* CaCuAs (P63/mmc), Ge substituting for As, 1 in 8: mBEEF theoretical energy of the lowest unoccupied state relative to the highest occupied state 0.000 eV
* CsPo (P6₃/mmc, #194): GGA-PBEsol (remark: without LO-TO splitting) highest optical phonon frequency at Γ 69 cm⁻¹
* Co₃Ag₂PdSb₆ (R-3, #148): optB86b-vdW (remark: doubtful: it includes the strain energy of another functional's geometry) mixing enthalpy with respect to P-3m1 CoPdSb₂ and P-3m1 CoAgSb₂ 7.150 meV/atom
* VNiSi (Pnma, #62), (010)-oriented surface, 5.3 Å slab: r²SCAN (remark: doubtful) work function φ 4.58 eV
* Pb₃SSeTe (C2/m, #12), (100)-oriented surface, 19.5 Å slab: GGA-PBEsol surface energy γ 0.40 J/m²
* KNaGeO₃ (Pna2₁, #33): r²SCAN unit cell dimension a 6.889 Å, unit-cell edge length b 10.64 Å, c 4.765 Å
* chalcopyrite AgGaSe₂, Fe on the Ga site, 10% Fe doping: HSE unit cell dimension a 6.020 Å, c 11.08 Å, mean distance between the dopant and its 4 nearest neighbours 2.414 Å, lattice volume change on a per-atom basis -0.107 %
* Ga₈Se₃S₅ (P1, #1), Cl on the Se site (site 1 of 3), 1 of 6 replaced: r2SCAN+D3(BJ) unit cell dimension a 3.639 Å, unit-cell edge length b 6.300 Å, c 16.21 Å, mean distance between the dopant and its 3 nearest neighbours 2.630 Å, lattice volume change on a per-atom basis -0.341 %
* Sn₄BiTe₅ (I4/m, #87), (110)-oriented surface, 14.1 Å slab: r²SCAN (remark: doubtful) average DOS within approximately ±0.2 eV of the Fermi level 0.439 states/eV per atom
* AgHg₂InS₄ (Cm, #8), Cu on the Hg site (site 1 of 2), 1 of 8 replaced: r²SCAN unit cell dimension a 15.20 Å, unit-cell edge length b 4.073 Å, c 7.173 Å, mean distance between the dopant and its 4 nearest neighbours 2.316 Å, lattice volume change on a per-atom basis -2.761 %
* Ca₃Pd₂ (P4/mbm, #127), (101)-oriented surface, 14.5 Å slab: GGA-PBEsol average DOS within approximately ±0.2 eV of the Fermi level 0.529 states/eV per atom
* TaNb₂VN₄ (P3m1, #156), neutral vanadium vacancy, pure-element reservoirs, 32-atom supercell: HSE (remark: doubtful: it includes the strain energy of another functional's geometry) energy of formation 4.11 eV
* MgCdTe2 (Pmn21), (110) surface, 11.9 Å film: r²SCAN electron affinity χ 3.52 eV
* SrGeF₆ (R-3, #148), neutral native F interstitial, pure-element reservoirs, 32-atom supercell: HSE (remark: doubtful: it includes the strain energy of another functional's geometry) energy of formation 0.87 eV
* Ta2MoWSi2C6 (Cm): r2SCAN+D3(BJ)-ATM V/N 12.3 Å^3/atom
* chalcopyrite AgInS₂, Cr on the In site, 1 of 10 replaced: r²SCAN unit cell dimension a 5.896 Å, c 11.16 Å, mean distance between the dopant and its 4 nearest neighbours 2.305 Å, lattice volume change on a per-atom basis -1.543 %
* In2Ga5As5Sb2 (Cm), neutral Ga interstitial, 42-atom cell, from the pure elements: r²SCAN (remark: doubtful) energy of formation 2.32 eV
* MnP-type NiSi (Pnma), (001) surface, 5.5 Å film: HSEsol average DOS within approximately ±0.2 eV of the Fermi level 0.380 states/eV per atom
* Ca₂H₃Br (P-3m1, #164): r²SCAN bulk modulus B 45 GPa
* Ca₂Au₃Sn₂ (C2/m, #12), neutral Sn vacancy (13-fold site), pure-element reservoirs, 42-atom supercell: GGA-PBEsol (remark: doubtful) energy of formation 1.64 eV
* CoPd₂Ge₈ (P-1, #2): r²SCAN V/N 17.7 Å^3/atom
* Sc₅SeS₅ (P-1, #2): PET-OMat-S (machine-learned potential) V/N 19.7 Å^3/atom
* FrK₂CrO₄ (I-42m, #121), (100)-oriented surface, 9.6 Å slab: r²SCAN (remark: doubtful: the gap is so narrow that the bands may be crossed or inverted) theoretical VBM–CBM gap 0.09 eV
* FeIr₃ (Pm-3m, #221): TASK average DOS within approximately ±0.4 eV of the Fermi level 0.783 states/eV per atom, spin polarization near E_F 16.33 %, largest on-site spin moment 3.468 μB
* TaRhGe (Pnma, #62), (010)-oriented surface, 7.7 Å slab: HSE average DOS within approximately ±0.2 eV of the Fermi level 0.489 states/eV per atom
* Sc₃AsTe₂ (C2/c, #15), (010)-oriented surface, 18.0 Å slab: optB88-vdW average DOS within approximately ±0.2 eV of the Fermi level 0.724 states/eV per atom
* Rh₈Al₇Sb (Cmmm, #65), pair arrangement: intermediate: HSE average DOS within approximately ±0.4 eV of the Fermi level 0.216 states/eV per atom
* Mg2Ni3P (P63/mmc), (10-10) surface, 12.7 Å film: r²SCAN average DOS within approximately ±0.2 eV of the Fermi level 0.580 states/eV per atom
* Hf3Cr3As2P (P-6): MACE-MPA-0 (machine-learned potential) (remark: doubtful: it relaxed to a cell whose proportions differ from the given one's by over 8%) bulk modulus B 156 GPa
* Pd₃S₂ (R32, #155), (10-11)-oriented surface, 4.4 Å slab: r2SCAN+SOC (remark: doubtful: it includes the strain energy of another functional's geometry) surface energy γ 0.66 J/m²
* Sc4RhNi2 (R-3m): r2SCAN+rVV10 average DOS within approximately ±0.4 eV of the Fermi level 0.579 states/eV per atom
* Ca₂CuO₂Cl₂ (I4/mmm, #139): HSE (remark: doubtful: it includes the strain energy of another functional's geometry) heat of formation -2.09 eV atom⁻¹